formula; space group; system; method; remark; γ_surf [J/m2]
SnGeSi2; Pna21, No. 33; (111) surface; r²SCAN; may be polar; 1.2
Be2Si5N8; P-42m, No. 111; (103) surface; r²SCAN; may be polar; 3.1
SiPF7; P1, No. 1; (100) surface; r2SCAN+rVV10; -; 0.1
IrPtP4; P21/c, No. 14; (100) surface; r²SCAN; may be polar; 1.4